crystal & system & method & harmonic wavenumber (64-site cell, one k-point) [cm-1] \\
\hline
GaP & nearest-neighbor v_Ga–Si_Ga pair, charge -2, Cs symmetry, local vibrational mode: the 3rd highest of 4 & HSE06 at r2SCAN's lattice & 440 \\